Computed values

Q: What does r²SCAN shifted to the HSE06 gap give for Ba2B6O13H4 [P21]?
A: The onset of direct absorption at 1 per μm is 7.88 eV, the calculated onset above band gap is 0.65 eV, the onset of direct absorption at 10 per μm is 8.55 eV, the direct absorption at 589 nm is 0.00 per μm and the efficiency of an ideal solar cell 0.5 μm thick by direct absorption is 0.0 %.

Q: What does r²SCAN shifted to the HSE06 gap give for AlTaO4 [Pnc2]?
A: The onset of direct absorption at 1 per μm is 5.58 eV, the calculated onset above band gap is 0.31 eV, the onset of direct absorption at 10 per μm is 5.69 eV, the direct absorption at 589 nm is 0.00 per μm and the efficiency of an ideal solar cell 0.5 μm thick by direct absorption is 0.0 %.

Task: estimate the r²SCAN+U shifted to the HSE06 gap result for Bi2FeAlO6 [R3].
Answer: onset of direct absorption at 1 per μm 3.53 eV, calculated onset above band gap 0.14 eV, onset of direct absorption at 10 per μm 3.66 eV, direct absorption at 589 nm 0.00 per μm and efficiency of an ideal solar cell 0.5 μm thick by direct absorption 1.1 %

Task: estimate the r²SCAN+rVV10 shifted to the HSE06 gap result for C30H22N4O8 [P-1].
Answer: onset of direct absorption at 1 per μm 4.22 eV, calculated onset above band gap 0.66 eV, onset of direct absorption at 10 per μm 4.55 eV, direct absorption at 589 nm 0.00 per μm and efficiency of an ideal solar cell 0.5 μm thick by direct absorption 0.2 %

Task: estimate the r²SCAN+rVV10 shifted to the HSE06 gap result for K4HBrCl2 [P2/m].
Answer: onset of direct absorption at 1 per μm 5.10 eV, calculated onset above band gap 0.19 eV, onset of direct absorption at 10 per μm 5.26 eV, direct absorption at 589 nm 0.00 per μm and efficiency of an ideal solar cell 0.5 μm thick by direct absorption 0.0 %

Q: What does r²SCAN+U shifted to the HSE06 gap give for Mn2Zn3Si4O14 [C2/c]?
A: The onset of direct absorption at 1 per μm is 3.66 eV, the calculated onset above band gap is 0.14 eV, the onset of direct absorption at 10 per μm is 4.98 eV, the direct absorption at 589 nm is 0.00 per μm and the efficiency of an ideal solar cell 0.5 μm thick by direct absorption is 0.7 %.

Q: What does r²SCAN shifted to the HSE06 gap give for low-cristobalite AlPO4 [C2221]?
A: The onset of direct absorption at 1 per μm is 9.03 eV, the calculated onset above band gap is 1.57 eV, the onset of direct absorption at 10 per μm is 9.56 eV, the direct absorption at 589 nm is 0.00 per μm and the efficiency of an ideal solar cell 0.5 μm thick by direct absorption is 0.0 %.

Task: estimate the r²SCAN+U shifted to the HSE06 gap result for TaMnRa2O6 [I4/mmm].
Answer: onset of direct absorption at 1 per μm 3.05 eV, calculated onset above band gap 0.32 eV, onset of direct absorption at 10 per μm 4.15 eV, direct absorption at 589 nm 0.00 per μm and efficiency of an ideal solar cell 0.5 μm thick by direct absorption 3.8 %

Task: estimate the r²SCAN shifted to the HSE06 gap result for Mg2NbN3 [Cmc21].
Answer: onset of direct absorption at 1 per μm 4.20 eV, calculated onset above band gap 0.40 eV, onset of direct absorption at 10 per μm 4.61 eV, direct absorption at 589 nm 0.00 per μm and efficiency of an ideal solar cell 0.5 μm thick by direct absorption 0.0 %

Task: estimate the r²SCAN+rVV10 shifted to the HSE06 gap result for NaRbAt2 [R-3m].
Answer: onset of direct absorption at 1 per μm 3.63 eV, calculated onset above band gap 0.02 eV, onset of direct absorption at 10 per μm 4.55 eV, direct absorption at 589 nm 0.00 per μm and efficiency of an ideal solar cell 0.5 μm thick by direct absorption 0.7 %

Task: estimate the r²SCAN shifted to the HSE06 gap result for AgYF4 [Cmmm].
Answer: onset of direct absorption at 1 per μm 5.36 eV, calculated onset above band gap 1.05 eV, onset of direct absorption at 10 per μm 7.73 eV, direct absorption at 589 nm 0.00 per μm and efficiency of an ideal solar cell 0.5 μm thick by direct absorption 0.0 %

Q: What does r²SCAN+U shifted to the HSE06 gap give for Cs2KVOF5 [I4mm]?
A: The onset of direct absorption at 1 per μm is 6.52 eV, the calculated onset above band gap is 2.35 eV, the onset of direct absorption at 10 per μm is 6.56 eV, the direct absorption at 589 nm is 0.00 per μm and the efficiency of an ideal solar cell 0.5 μm thick by direct absorption is 0.0 %.

Task: estimate the r²SCAN+rVV10 shifted to the HSE06 gap result for C18H15ClN2O2 [P-1].
Answer: onset of direct absorption at 1 per μm 4.08 eV, calculated onset above band gap 0.02 eV, onset of direct absorption at 10 per μm 4.12 eV, direct absorption at 589 nm 0.00 per μm and efficiency of an ideal solar cell 0.5 μm thick by direct absorption 0.0 %

Q: What does r²SCAN shifted to the HSE06 gap with spin–orbit coupling give for HgCs2I2F2 [I4/mmm]?
A: The onset of direct absorption at 1 per μm is 3.32 eV, the calculated onset above band gap is 0.39 eV, the onset of direct absorption at 10 per μm is 4.03 eV, the direct absorption at 589 nm is 0.00 per μm and the efficiency of an ideal solar cell 0.5 μm thick by direct absorption is 2.7 %.

Q: What does r²SCAN+U shifted to the HSE06 gap give for V2Mn3O8 [Cmce]?
A: The onset of direct absorption at 1 per μm is 3.07 eV, the calculated onset above band gap is 0.09 eV, the onset of direct absorption at 10 per μm is 3.43 eV, the direct absorption at 589 nm is 0.00 per μm and the efficiency of an ideal solar cell 0.5 μm thick by direct absorption is 3.6 %.

Q: What does r²SCAN+U shifted to the HSE06 gap give for CrSrF4 [I4/mcm]?
A: The onset of direct absorption at 1 per μm is 5.52 eV, the calculated onset above band gap is 1.17 eV, the onset of direct absorption at 10 per μm is 9.19 eV, the direct absorption at 589 nm is 0.00 per μm and the efficiency of an ideal solar cell 0.5 μm thick by direct absorption is 0.0 %.